DFT results

crystal; symmetry; method; volume [Å³ per atom]
VPdPt14; P4/mmm; DFT (r2SCAN); 15.1
LaIn3; I4/mmm; DFT (r2SCAN); 27.4
C19H14FNO2; P-1; r²SCAN+rVV10; 9.5
Sc4PTeSe2; P2/m; DFT (r2SCAN); 21.3